Task: estimate the harmonic transition-state theory on RPBE//rev-vdW-DF2 result for Al(CH₃)₃* + NiCl₂* → Al(CH₃)₃Cl* + NiCl* on NiAl(110) (Al/Ni termination) (remark: close to its periodic image, so may depend on the cell's size; a lower path, on which other bonds change too, may exist; only an estimate, as no saddle converged; further bonds break past the saddle).
Answer: log10 of the forward reaction rate per site in s⁻¹ at unit coverages and 200 °C -1.2, log10 of the forward reaction rate per site in s⁻¹ at unit coverages and 300 °C 1.0, log10 of the forward reaction rate per site in s⁻¹ at unit coverages and 400 °C 2.6 and log₁₀(k_−1/s⁻¹), reverse step, per site with θ = 1 for each reacting adsorbate, T = 300 °C 2.2

Q: What does harmonic transition-state theory on rev-vdW-DF2 give for the reaction SiClOC(CH3)(CHC(CH3)(O))* → acac* + SiCl* on Sc/Si-terminated ScSi(010) (axes c < a < b) (acac: acetylacetonate) (remark: this method missed its lab check on barriers; the program warned about an electronic state; the path may rise further; only an estimate, as no saddle converged; further bonds break past the saddle)?
A: The log10 of the rate constant of the forward reaction in s⁻¹ at 200 °C is 12.4, the log10 of the rate constant of the forward reaction in s⁻¹ at 300 °C is 12.4 and the log10 of the rate constant of the forward reaction in s⁻¹ at 400 °C is 12.4.

Task: estimate the harmonic transition-state theory on rev-vdW-DF2 result for the reaction SiCl3CH3* → CH3* + SiCl3* on Mo(110) (remark: this method missed its lab check on barriers; the path may rise further; only an estimate, as no saddle converged; further bonds break past the saddle).
Answer: log10 of the rate constant of the forward reaction in s⁻¹ at 200 °C 10.7, log10 of the rate constant of the forward reaction in s⁻¹ at 300 °C 10.9, log10 of the rate constant of the forward reaction in s⁻¹ at 400 °C 11.1, log₁₀(k_−1/s⁻¹), reverse step, per site with θ = 1 for each reacting adsorbate, T = 300 °C -3.2 and log10 of the probability of reaction per surface impingement from the gas at 300 °C -0.1

Task: estimate the harmonic transition-state theory on optB88-vdW//rev-vdW-DF2 result for the surface reaction CH₃CH(CH₃)N(ads) + O(ads) → CH₃C(CH₃)N(ads) + OH(ads) on Ni(111) (remark: the same calculation in rev-vdW-DF2 missed its lab check on barriers).
Answer: log10 of the forward reaction rate per site in s⁻¹ at unit coverages and 200 °C 1.2, log10 of the forward reaction rate per site in s⁻¹ at unit coverages and 300 °C 3.3, log10 of the forward reaction rate per site in s⁻¹ at unit coverages and 400 °C 4.8 and log₁₀(k_−1/s⁻¹), reverse step, per site with θ = 1 for each reacting adsorbate, T = 300 °C 3.6

Task: estimate the harmonic transition-state theory on r²SCAN+rVV10//rev-vdW-DF2 result for CHCHCH* -> CHCHC* + H* on δ-Ni₂Si(100) with Ni termination, in the b < a < c setting (remark: the same calculation in rev-vdW-DF2 missed its lab check on barriers).
Answer: log10 of the rate constant of the forward reaction in s⁻¹ at 200 °C 7.8, log10 of the rate constant of the forward reaction in s⁻¹ at 300 °C 8.8, log10 of the rate constant of the forward reaction in s⁻¹ at 400 °C 9.4 and log₁₀(k_−1/s⁻¹), reverse step, per site with θ = 1 for each reacting adsorbate, T = 300 °C 9.2

Task: estimate the harmonic transition-state theory on r²SCAN+rVV10//rev-vdW-DF2 result for AlH₃* + ScCl₃* → AlH₃Cl* + ScCl₂* on Al₃Sc(111) (Al/Sc termination) (remark: the same calculation in rev-vdW-DF2 missed its lab check on barriers; the saddle is only one stage's, and another may be higher; DFT didn't follow the whole path).
Answer: log10 of the forward reaction rate per site in s⁻¹ at unit coverages and 200 °C 1.2, log10 of the forward reaction rate per site in s⁻¹ at unit coverages and 300 °C 3.4 and log10 of the forward reaction rate per site in s⁻¹ at unit coverages and 400 °C 5.0

Task: estimate the harmonic transition-state theory on RPBE//rev-vdW-DF2 result for I elimination from adsorbed cyclo[CH(SiI₂)CHCHCHCH] to adsorbed cyclo[CH(SiI)CHCHCHCH] plus adsorbed I on the Si-terminated NiSi₂(111) surface.
Answer: log10 of the rate constant of the forward reaction in s⁻¹ at 200 °C 6.9, log10 of the rate constant of the forward reaction in s⁻¹ at 300 °C 8.0, log10 of the rate constant of the forward reaction in s⁻¹ at 400 °C 8.7 and log₁₀(k_−1/s⁻¹), reverse step, per site with θ = 1 for each reacting adsorbate, T = 300 °C 6.1

Task: estimate the harmonic transition-state theory on optB88-vdW//rev-vdW-DF2 result for the reaction cyclo[CCHCHCHCHCH]* → cyclo[CCCHCHCHCH]* + H* on Al-terminated RuAl(100) (remark: the same calculation in rev-vdW-DF2 missed its lab check on barriers).
Answer: log10 of the rate constant of the forward reaction in s⁻¹ at 200 °C 0.0, log10 of the rate constant of the forward reaction in s⁻¹ at 300 °C 2.2, log10 of the rate constant of the forward reaction in s⁻¹ at 400 °C 3.7 and log₁₀(k_−1/s⁻¹), reverse step, per site with θ = 1 for each reacting adsorbate, T = 300 °C 3.5

Q: What does harmonic transition-state theory on r²SCAN+rVV10//rev-vdW-DF2 give for the reaction Ir(CH2CHCH2)* + H* → Ir* + CH3CHCH2* on Ir(111) (remark: the same calculation in rev-vdW-DF2 missed its lab check on barriers; the saddle is only one stage's, and another may be higher; DFT didn't follow the whole path)?
A: The log10 of the forward reaction rate per site in s⁻¹ at unit coverages and 200 °C is -7.1, the log10 of the forward reaction rate per site in s⁻¹ at unit coverages and 300 °C is -3.8, the log10 of the forward reaction rate per site in s⁻¹ at unit coverages and 400 °C is -1.5 and the log₁₀(k_−1/s⁻¹), reverse step, per site with θ = 1 for each reacting adsorbate, T = 300 °C is 7.0.

Task: estimate the harmonic transition-state theory on optB88-vdW//rev-vdW-DF2 result for breakdown of CHCHCHCHCH already adsorbed on Ni/Si-terminated NiSi(111) into CHCHCH* and C₂H₂* (remark: the same calculation in rev-vdW-DF2 missed its lab check on barriers).
Answer: log10 of the rate constant of the forward reaction in s⁻¹ at 200 °C 4.4, log10 of the rate constant of the forward reaction in s⁻¹ at 300 °C 6.0, log10 of the rate constant of the forward reaction in s⁻¹ at 400 °C 7.1 and log₁₀(k_−1/s⁻¹), reverse step, per site with θ = 1 for each reacting adsorbate, T = 300 °C -0.1

Task: estimate the harmonic transition-state theory on optB88-vdW//rev-vdW-DF2 result for CH₃CC* → CH₂CC* + H* on Al/Rh-terminated RhAl(110) (remark: the same calculation in rev-vdW-DF2 missed its lab check on barriers).
Answer: log10 of the rate constant of the forward reaction in s⁻¹ at 200 °C 1.1, log10 of the rate constant of the forward reaction in s⁻¹ at 300 °C 3.1, log10 of the rate constant of the forward reaction in s⁻¹ at 400 °C 4.6 and log₁₀(k_−1/s⁻¹), reverse step, per site with θ = 1 for each reacting adsorbate, T = 300 °C 7.2

Task: estimate the harmonic transition-state theory on optB88-vdW//rev-vdW-DF2 result for the dissociation step MoO(NH₃)(OH)(ad) → MoO(NH₃)(ad) + OH(ad) on β-Mo₂N(001) with mixed Mo/N termination (remark: the same calculation in rev-vdW-DF2 missed its lab check on barriers).
Answer: log10 of the rate constant of the forward reaction in s⁻¹ at 200 °C 2.8, log10 of the rate constant of the forward reaction in s⁻¹ at 300 °C 4.5, log10 of the rate constant of the forward reaction in s⁻¹ at 400 °C 5.7 and log₁₀(k_−1/s⁻¹), reverse step, per site with θ = 1 for each reacting adsorbate, T = 300 °C 12.5

Q: What does harmonic transition-state theory on RPBE//rev-vdW-DF2 give for the reaction cyclo[C(CHCH)CHCHCHCH]* + O* → cyclo[C(CHC)CHCHCHCH]* + OH* on Ru(0001)?
A: The log10 of the forward reaction rate per site in s⁻¹ at unit coverages and 200 °C is -1.0, the log10 of the forward reaction rate per site in s⁻¹ at unit coverages and 300 °C is 1.6, the log10 of the forward reaction rate per site in s⁻¹ at unit coverages and 400 °C is 3.3 and the log₁₀(k_−1/s⁻¹), reverse step, per site with θ = 1 for each reacting adsorbate, T = 300 °C is 5.0.

Task: estimate the harmonic transition-state theory on RPBE//rev-vdW-DF2 result for *SiHCl → *SiCl + *H over Rh(211).
Answer: log10 of the rate constant of the forward reaction in s⁻¹ at 200 °C 11.0, log10 of the rate constant of the forward reaction in s⁻¹ at 300 °C 11.3, log10 of the rate constant of the forward reaction in s⁻¹ at 400 °C 11.6 and log₁₀(k_−1/s⁻¹), reverse step, per site with θ = 1 for each reacting adsorbate, T = 300 °C 0.1

Q: What does harmonic transition-state theory on r²SCAN+rVV10//rev-vdW-DF2 give for the TaCl₅* + AlCl₃* → AlCl₄* + TaCl₄* step on the (110) surface of Al₃Ta with Al termination (remark: the same calculation in rev-vdW-DF2 missed its lab check on barriers; close to its periodic image, so may depend on the cell's size; the barrier may be too low, as DFT didn't follow the whole path)?
A: The log10 of the forward reaction rate per site in s⁻¹ at unit coverages and 200 °C is 3.4, the log10 of the forward reaction rate per site in s⁻¹ at unit coverages and 300 °C is 4.9 and the log10 of the forward reaction rate per site in s⁻¹ at unit coverages and 400 °C is 6.0.

Task: estimate the harmonic transition-state theory on optB88-vdW//rev-vdW-DF2 result for the reaction Ta((CH3)3CN)(N(CH3)2)2(NH2)* + H* → Ta((CH3)3CN)(N(CH3)2)(NH2)* + HN(CH3)2* on N-terminated ε-TaN(10-11) (remark: the same calculation in rev-vdW-DF2 missed its lab check on barriers; a lower minimum lies just before the saddle).
Answer: log10 of the forward reaction rate per site in s⁻¹ at unit coverages and 200 °C -1.0, log10 of the forward reaction rate per site in s⁻¹ at unit coverages and 300 °C 1.9 and log10 of the forward reaction rate per site in s⁻¹ at unit coverages and 400 °C 3.8

Task: estimate the harmonic transition-state theory on r²SCAN+rVV10//rev-vdW-DF2 result for the decomposition of adsorbed BH₂N(C(CH₃)(NCH(CH₃)₂))(CH(CH₃)₂) to adsorbed BHN(C(CH₃)(NCH(CH₃)₂))(CH(CH₃)₂) and adsorbed H on Cu(111) (remark: the same calculation in rev-vdW-DF2 missed its lab check on barriers).
Answer: log10 of the rate constant of the forward reaction in s⁻¹ at 200 °C 7.7, log10 of the rate constant of the forward reaction in s⁻¹ at 300 °C 8.7, log10 of the rate constant of the forward reaction in s⁻¹ at 400 °C 9.4, log₁₀(k_−1/s⁻¹), reverse step, per site with θ = 1 for each reacting adsorbate, T = 300 °C 10.4 and log10 of the probability of reaction per surface impingement from the gas at 300 °C 0.0

Task: estimate the harmonic transition-state theory on rev-vdW-DF2 result for CH₃NH* → CH₃N* + H* on C49 TiSi₂(021) (Si-terminated, a < c < b setting) (remark: this method missed its lab check on barriers).
Answer: log10 of the rate constant of the forward reaction in s⁻¹ at 200 °C 3.1, log10 of the rate constant of the forward reaction in s⁻¹ at 300 °C 4.9, log10 of the rate constant of the forward reaction in s⁻¹ at 400 °C 6.1 and log₁₀(k_−1/s⁻¹), reverse step, per site with θ = 1 for each reacting adsorbate, T = 300 °C 4.0

Q: What does harmonic transition-state theory on RPBE//rev-vdW-DF2 give for the cleavage of one Al–I bond in adsorbed Al(N(CH₃)₂)I2 to give adsorbed Al(N(CH₃)₂)I and I on Al-terminated Al₃Ti(110)?
A: The log10 of the rate constant of the forward reaction in s⁻¹ at 200 °C is 11.9, the log10 of the rate constant of the forward reaction in s⁻¹ at 300 °C is 12.0, the log10 of the rate constant of the forward reaction in s⁻¹ at 400 °C is 12.1, the log₁₀(k_−1/s⁻¹), reverse step, per site with θ = 1 for each reacting adsorbate, T = 300 °C is 10.4 and the log10 of the probability of reaction per surface impingement from the gas at 300 °C is 0.0.

Q: What does harmonic transition-state theory on optB88-vdW//rev-vdW-DF2 give for the Ru(PF₃)₃_ads → Ru(PF₃)₂_ads + PF₃_ads step on the Ru/Si-terminated surface of CsCl-type RuSi(110) (remark: the same calculation in rev-vdW-DF2 missed its lab check on barriers)?
A: The log10 of the rate constant of the forward reaction in s⁻¹ at 200 °C is 3.3, the log10 of the rate constant of the forward reaction in s⁻¹ at 300 °C is 4.9, the log10 of the rate constant of the forward reaction in s⁻¹ at 400 °C is 6.1 and the log₁₀(k_−1/s⁻¹), reverse step, per site with θ = 1 for each reacting adsorbate, T = 300 °C is 5.5.

Q: What does harmonic transition-state theory on rev-vdW-DF2 give for dissociation of adsorbed TaBr₂ into TaBr* and Br* on Si-terminated TaSi₂(101̄2) (remark: this method missed its lab check on barriers)?
A: The log10 of the rate constant of the forward reaction in s⁻¹ at 200 °C is 9.8, the log10 of the rate constant of the forward reaction in s⁻¹ at 300 °C is 10.3, the log10 of the rate constant of the forward reaction in s⁻¹ at 400 °C is 10.6 and the log₁₀(k_−1/s⁻¹), reverse step, per site with θ = 1 for each reacting adsorbate, T = 300 °C is 9.6.

Task: estimate the harmonic transition-state theory on optB88-vdW//rev-vdW-DF2 result for the reaction HI* → H* + I* on Si-terminated tetragonal MoSi2(112) (remark: the same calculation in rev-vdW-DF2 missed its lab check on barriers).
Answer: log10 of the rate constant of the forward reaction in s⁻¹ at 200 °C 11.8, log10 of the rate constant of the forward reaction in s⁻¹ at 300 °C 11.8, log10 of the rate constant of the forward reaction in s⁻¹ at 400 °C 11.8, log₁₀(k_−1/s⁻¹), reverse step, per site with θ = 1 for each reacting adsorbate, T = 300 °C -3.0 and log10 of the probability of reaction per surface impingement from the gas at 300 °C -0.2

Task: estimate the harmonic transition-state theory on rev-vdW-DF2 result for the SiCl₂I₂* → SiClI₂* + Cl* step on the Si-terminated IrSi(011) slab (axes b < a < c) (remark: this method missed its lab check on barriers; only an estimate, as no saddle converged).
Answer: log10 of the rate constant of the forward reaction in s⁻¹ at 200 °C 7.1, log10 of the rate constant of the forward reaction in s⁻¹ at 300 °C 8.2, log10 of the rate constant of the forward reaction in s⁻¹ at 400 °C 9.0, log₁₀(k_−1/s⁻¹), reverse step, per site with θ = 1 for each reacting adsorbate, T = 300 °C -7.3 and log10 of the probability of reaction per surface impingement from the gas at 300 °C -1.9

Q: What does harmonic transition-state theory on RPBE//rev-vdW-DF2 give for the Si(CH₃)₂* fragmentation step giving SiCH₃* + CH₃* on a θ-CuAl₂(001) slab terminated by Al?
A: The log10 of the rate constant of the forward reaction in s⁻¹ at 200 °C is 2.3, the log10 of the rate constant of the forward reaction in s⁻¹ at 300 °C is 4.1, the log10 of the rate constant of the forward reaction in s⁻¹ at 400 °C is 5.4 and the log₁₀(k_−1/s⁻¹), reverse step, per site with θ = 1 for each reacting adsorbate, T = 300 °C is 2.8.